DFT results

Formula & System & Theory & Remark & Result \\
\hline
dissociation of adsorbed AlHCl₂ into AlCl₂* and H* on Al-terminated Al₃Ta(110) & - & rev-vdW-DF2 & - & Al-H distance in the transition state (breaking bond) 2.58 Å; magnitude of the transition state's imaginary frequency (rigid slab) 377 cm-1; net Bader charge on the adsorbate in the transition state -1.18 e; zero-point correction to the forward barrier -0.07 eV \\
the reaction AlH2(CH2CHCH2)* → AlH(CH2CHCH2)* + H* on Al/Rh-terminated RhAl(110) & - & rev-vdW-DF2 & - & Al-H distance in the transition state (breaking bond) 2.46 Å; magnitude of the transition state's imaginary frequency (rigid slab) 284 cm-1; net Bader charge on the adsorbate in the transition state 0.68 e; zero-point correction to the forward barrier -0.03 eV \\
AlH₃(N(CH₃)₃)(a) → AlH₂(N(CH₃)₃)(a) + H(a) on ruthenium(0001) & - & rev-vdW-DF2 & it probably has a faster way to split & Al-H distance in the transition state (breaking bond) 2.52 Å; magnitude of the transition state's imaginary frequency (rigid slab) 435 cm-1; net Bader charge on the adsorbate in the transition state 0.90 e; zero-point correction to the forward barrier -0.07 eV \\
AlH(CH₃)₂* → Al(CH₃)₂* + H* on Al/Sc-terminated Al₃Sc(111) & - & rev-vdW-DF2 & - & Al-H distance in the transition state (breaking bond) 2.07 Å; magnitude of the transition state's imaginary frequency (rigid slab) 64 cm-1; net Bader charge on the adsorbate in the transition state -0.76 e; zero-point correction to the forward barrier -0.02 eV \\
reaction AlH2(dmap)* → AlH(dmap)* + H* on Al/Ni-terminated NiAl(110) & dmap: 1-dimethylamino-2-propoxide & rev-vdW-DF2 & - & Al-H distance in the transition state (breaking bond) 2.40 Å; magnitude of the transition state's imaginary frequency (rigid slab) 120 cm-1; net Bader charge on the adsorbate in the transition state -0.01 e; zero-point correction to the forward barrier -0.03 eV \\
the reaction AlHF2* → AlF2* + H* on Al/Co-terminated CoAl(110) & - & rev-vdW-DF2 & - & Al-H distance in the transition state (breaking bond) 2.35 Å; magnitude of the transition state's imaginary frequency (rigid slab) 353 cm-1; net Bader charge on the adsorbate in the transition state -0.08 e \\
the reaction AlHF2* → AlF2* + H* on Al-terminated RuAl(100) & - & rev-vdW-DF2 & - & Al-H distance in the transition state (breaking bond) 3.27 Å; magnitude of the transition state's imaginary frequency (rigid slab) 178 cm-1; net Bader charge on the adsorbate in the transition state -1.52 e; zero-point correction to the forward barrier -0.08 eV \\
the reaction AlH3(N(CH3)3)* → AlH2(N(CH3)3)* + H* on Al-terminated θ-CuAl2(001) precovered with 1.1 acac per nm² & 1.83 nm² cell, acac: acetylacetonate & rev-vdW-DF2 & - & Al-H distance in the transition state (breaking bond) 2.63 Å; magnitude of the transition state's imaginary frequency (rigid slab) 182 cm-1; net Bader charge on the adsorbate in the transition state -0.97 e; zero-point correction to the forward barrier -0.07 eV \\
AlH3Cl* + WO2Cl* → WHO2Cl* + AlH2Cl* on W(110) & - & rev-vdW-DF2 & - & Al-H distance in the transition state (breaking bond) 2.98 Å; H-W distance in the transition state (forming bond) 2.11 Å; magnitude of the transition state's imaginary frequency (rigid slab) 53 cm-1; zero-point correction to the forward barrier 0.00 eV \\
reaction AlH(hfac)* → Al(hfac)* + H* on Rh(111) & hfac: hexafluoroacetylacetonate & rev-vdW-DF2 & - & Al-H distance in the transition state (breaking bond) 2.56 Å; magnitude of the transition state's imaginary frequency (rigid slab) 348 cm-1; net Bader charge on the adsorbate in the transition state 0.32 e; zero-point correction to the forward barrier -0.04 eV \\
dissociation of adsorbed AlH₂ into AlH* and H* on Al-terminated Al₃Ti(110) & - & rev-vdW-DF2 & - & Al-H distance in the transition state (breaking bond) 2.36 Å; magnitude of the transition state's imaginary frequency (rigid slab) 396 cm-1; net Bader charge on the adsorbate in the transition state -0.88 e; zero-point correction to the forward barrier -0.07 eV \\
elementary step AlH₃* + * → AlH₂* + H* on Cu(111) & - & rev-vdW-DF2 & - & Al-H distance in the transition state (breaking bond) 1.95 Å; magnitude of the transition state's imaginary frequency (rigid slab) 106 cm-1; net Bader charge on the adsorbate in the transition state 0.29 e; zero-point correction to the forward barrier -0.05 eV \\